| Formula | Space group | Method | Volume [Å³ per atom] |
|---|---|---|---|
| Mn<sub>2</sub>Ge | No. 194 | r2SCAN | 14.4 |